DFT results

Formula	Space group	System	Theory	Remark	ΔEf [eV/atom]	experimental value
ordered CdS0.5Se0.5	C2, monoclinic	-	LDA	-	-0.60	-
AgCuSn	I4mm, tetragonal	-	PET-OMAD-S (machine-learned potential)	-	0.07	-
Ho3Gd2Mn15	R-3m, rhombohedral	-	PBE+U	-	0.34	-
Pb3Ge3WO12	R3, rhombohedral	-	PBEsol	-	-1.64	-
Fe3Co2Ni	P4/mmm, tetragonal	-	PBEsol	-	0.01	-
ordered Mg0.4Zn0.6Te	Imm2, orthorhombic	-	MACE-MPA-0 (machine-learned potential)	-	-0.65	-
ZnAl2CGe	P3m1, trigonal	-	WC	doubtful: it includes the strain energy of another functional's geometry	0.34	-
WN	P63mc	-	PBEsol	-	-0.21	WN (phase not stated): formation enthalpy = -24 kJ/mol
TiPtSe4	P2_1/m, monoclinic	-	r2SCAN	doubtful: it includes the strain energy of another functional's geometry	-0.84	-
NaLaHf2O6	Amm2, orthorhombic	-	PBE	doubtful: it includes the strain energy of another functional's geometry	-3.17	-
AgCuSn2	P3m1, trigonal	-	PBE	-	0.00	-
NbPBr	P-6m2, hexagonal	-	PBE	doubtful: it includes the strain energy of another functional's geometry	-0.34	-
ordered Ca0.5Ba0.5ZrO3	P4/mmm, tetragonal	-	SevenNet-l3i5+D3(BJ) (machine-learned potential)	-	-3.23	-
paraelectric LiTaO3	-	-	PBE	doubtful: it includes the strain energy of another functional's geometry	-2.77	LiTaO3 (hexagonal, R3c): formation enthalpy = -1419.2 kJ/mol, or -2.9418 eV/atom (298 K)
Pb2SnTiO6	P4/mmm, tetragonal	-	PBEsol	-	-1.92	-
V2SnGe	Pmmm	-	PET-OMat-S (machine-learned potential)	-	0.13	-
Ag3Cu3Sn2	Pmm2, orthorhombic	-	PET-OMAD-S (machine-learned potential)	-	0.03	-
NbZrN2	P-6m2, hexagonal	-	PET-OMat-S (machine-learned potential)	-	-1.41	-
SrSiS2F2	Pmn2_1, orthorhombic	-	rev-vdW-DF2	-	-2.07	-
Ti4Co7Si6	Im-3m	-	AM05	doubtful: it includes the strain energy of another functional's geometry	-0.85	-
HfZr	P-6m2	-	PBEsol	-	0.00	-
NaZnHF2	Pmmm, orthorhombic	-	SevenNet-0 (machine-learned potential)	-	-1.57	-
Cd2HfZrO6	P4/mmm	-	PBE	-	-2.15	-
ordered GeS0.2Te0.8	I4/mmm, tetragonal	-	vdW-DF-C09	-	-0.15	-
PbSiGe2	P-4m2, tetragonal	-	PET-OMAD-S (machine-learned potential)	-	0.21	-
La2TiFeS6	Fm-3m, cubic	-	SevenNet-l3i5 (machine-learned potential)	-	-1.39	-
Y6InAlN8	C2/m	-	PBEsol	-	-1.45	-
ordered In0.5Ga0.5N	R-3m, rhombohedral	-	PET-OMAD-S+D3(BJ) (machine-learned potential)	-	-0.08	-
L21 NbRu2Al	-	-	optB88-vdW	-	-0.63	-
NaBaNbBiO6	F-43m, cubic	-	PBEsol	-	-2.14	-
RbKVF5	C2/m, monoclinic	-	PBE+U	-	-3.20	-
SnBiSbTe4	-	two-dimensional (2D) nanosheet	LDA	doubtful: it includes the strain energy of another functional's geometry	-0.12	-